Calculated properties

According to DFT (r2SCAN), Bi3TiTaO9 (space group P21) has a bulk modulus B<sub>0</sub> of 78 GPa.